First-principles data

the gas-phase dissociation YPhCl2 → YPhCl + Cl was studied in CCSD(T)//ωB97X-D3(BJ) (remark: not checked against measurements), where its bond dissociation energy at 0 K equals 5.35 eV.

W(CO)<sub>4</sub>(g) dissociating to W(CO)<sub>3</sub>(g) and CO(g) was studied in CCSD(T)//ωB97X-D3(BJ) (remark: not checked against measurements), where its bond dissociation energy at 0 K equals 1.78 eV.

Within PBE0-D3(BJ)//ωB97X-D3(BJ), the gas-phase dissociation TaCl3(OiPr)2 → TaCl3(OiPr) + OiPr (remark: not checked against measurements) is found to have a bond dissociation energy at 0 K of 4.21 eV.

the gas-phase dissociation InCl2(hfac) → InCl2 + hfac (hfac: hexafluoroacetylacetonato) was studied in PBE0-D3(BJ)//ωB97X-D3(BJ) (remark: not checked against measurements), where its bond dissociation energy at 0 K equals 3.65 eV.

the gas-phase dissociation BMe2Ph → BMe2 + Ph was studied in r2SCAN-D4//ωB97X-D3(BJ) (remark: not checked against measurements), where its bond dissociation energy at 0 K equals 4.60 eV.

Within ωB97M-V//ωB97X-D3(BJ), the gas-phase dissociation CrO2H(NMe2) → CrO2(NMe2) + H (remark: not checked against measurements; unsure, as CCSD(T) disagrees; the double hybrid and the other functionals disagree) is found to have a bond dissociation energy at 0 K of 2.24 eV.

the gas-phase dissociation As(NH2)(OtBu)2 → As(OtBu)2 + NH2 was studied in PBE0-D3(BJ)//ωB97X-D3(BJ) (remark: not checked against measurements), where its bond dissociation energy at 0 K equals 2.99 eV.

Within B2GP-PLYP-D3(BJ)//ωB97X-D3(BJ), the gas-phase dissociation TiEt4 → TiEt3 + C2H5 (remark: not checked against measurements) is found to have a bond dissociation energy at 0 K of 2.69 eV.